[hybrid DFT (HSE06)] SrIr2In2 in I4/mmm, (100) surface, 9.0 Å film (remark: doubtful: it includes the strain energy of another functional's geometry): γ_surf = 1.05 J m⁻²